Simulation summary

Task: estimate the LDA (VWN) result for Zr<sub>2</sub>VRe (No. 166).
Answer: density of states within about 0.4 eV of the Fermi energy 1.119 states/eV per atom and largest atomic spin magnetic moment 1.806 Bohr magnetons

Q: What does LDA give for BaFe2P2 (I4/mmm)?
A: The density of states within about 0.4 eV of the Fermi energy is 0.581 states/eV per atom.

Q: What does MS2 give for Ag<sub>3</sub>Co<sub>4</sub>Si<sub>4</sub> (No. 217)?
A: The density of states within about 0.4 eV of the Fermi energy is 0.449 states/eV per atom.

Task: estimate the optB86b-vdW result for Fe<sub>2</sub>RhAu (No. 12).
Answer: density of states within about 0.4 eV of the Fermi energy 0.879 states/eV per atom, electron spin polarization in an energy window around E<sub>F</sub> -40.50 % and largest atomic spin magnetic moment 2.896 Bohr magnetons

Task: estimate the r²SCAN result for Ti<sub>3</sub>Mo<sub>2</sub>Zr<sub>3</sub>C<sub>8</sub> (No. 156).
Answer: density of states within about 0.4 eV of the Fermi energy 0.517 states/eV per atom

Q: What does TM give for In<sub>2</sub>Ge<sub>2</sub>Te<sub>7</sub> (No. 227)?
A: The density of states within about 0.4 eV of the Fermi energy is 0.774 states/eV per atom.

Q: What does HSE06 give for LuCoSi (P4/nmm)?
A: The density of states within about 0.4 eV of the Fermi energy is 0.295 states/eV per atom.

Task: estimate the WC result for Mn<sub>2</sub>NiPt<sub>9</sub> (No. 164) ((0001) plane strained biaxially by +2.4%).
Answer: density of states within about 0.4 eV of the Fermi energy 1.126 states/eV per atom, electron spin polarization in an energy window around E<sub>F</sub> 0.55 % and largest atomic spin magnetic moment 3.737 Bohr magnetons

Q: What does PBEsol give for TaMo<sub>3</sub>S<sub>4</sub>Se<sub>4</sub> (No. 156)?
A: The density of states within about 0.4 eV of the Fermi energy is 0.223 states/eV per atom.

Q: What does vdW-DF2 give for rock salt HfN (No. 225)?
A: The density of states within about 0.4 eV of the Fermi energy is 0.332 states/eV per atom.

Task: estimate the LDA result for Ga3NSb2 (Pmm2).
Answer: density of states within about 0.4 eV of the Fermi energy 0.209 states/eV per atom

Task: estimate the r²SCAN result for ordered YSi<sub>0.75</sub>Ge<sub>1.25</sub> (No. 5).
Answer: density of states within about 0.4 eV of the Fermi energy 0.340 states/eV per atom, maximum zone-centre vibrational frequency of the computational cell 334.0 cm⁻¹ and alloy formation enthalpy from the I41/amd parent compounds YSi<sub>2</sub> and YGe<sub>2</sub> 22.22 meV atom⁻¹